{"compound": "gaseous CrO2Cl(NH2)⁺", "system": "doublet, cation of: amidochlorodioxochromium", "method": "ωB97X-D3(BJ)", "Cr–O distance (center to ligand) [angstrom]": 1.522, "Cr-Cl internuclear distance [angstrom]": 2.060, "Cr-N internuclear distance [angstrom]": 1.971, "Cl-Cr-N bond angle [°]": 107, "Cl-Cr-O bond angle [°]": 114, "N-Cr-O bond angle [°]": 105}
{"compound": "gaseous Cr(tfac)3", "system": "tfac: trifluoroacetylacetonato", "method": "PBE0-D3(BJ)", "d(Cr-O), centre to ligand [angstrom]": 1.970, "IAO atomic charge at the Cr centre [e]": 1.52, "q_Bader(Cr), central atom [e]": 1.97}
{"compound": "gaseous CrO2⁺", "system": "doublet, cation of: chromium dioxide", "method": "ωB97X-D3(BJ)", "Cr–O distance (center to ligand) [angstrom]": 1.530, "angle subtended at Cr by two O atoms [°]": 113}
{"compound": "gaseous CrO2(NH2)2⁻", "system": "doublet, anion of: diamidodioxochromium", "method": "ωB97X-D3(BJ)", "Cr–O distance (center to ligand) [angstrom]": 1.591, "Cr–N distance (center to ligand) [angstrom]": 1.913, "angle subtended at Cr by two N atoms [°]": 94, "minimum N-Cr-O angle [°]": 108, "∠(N–Cr–O)_max [°]": 113, "angle subtended at Cr by two O atoms [°]": 118}
{"compound": "gaseous CrO2Cl(NH2)⁻", "system": "doublet, anion of: amidochlorodioxochromium", "method": "ωB97X-D3(BJ)", "Cr–O distance (center to ligand) [angstrom]": 1.579, "Cr-Cl internuclear distance [angstrom]": 2.255, "Cr-N internuclear distance [angstrom]": 1.895, "Cl-Cr-N bond angle [°]": 97, "minimum Cl-Cr-O angle [°]": 110, "∠(Cl–Cr–O)_max [°]": 113}
{"compound": "gaseous CrOBr", "system": "name: bromooxochromium", "method": "ωB97X-D3(BJ)", "Cr-O internuclear distance [angstrom]": 1.571, "Cr-Br internuclear distance [angstrom]": 2.313, "Br-Cr-O bond angle [°]": 138}